DFT results

r²SCAN+rVV10 predicts that the reaction O-H* + Hf(NEtMe)4 → O-Hf(NEtMe)3* + HNEtMe (first ligand exchange) on chlorinated α-Al2O3(0001), with 5.1 terminal Cl and 5.1 bridging OH per nm² (A = 1.37 nm² per surface cell) (remark: other bonds change too) has a Hf-O bond length of the newly formed bond in the product of 2.29 Å.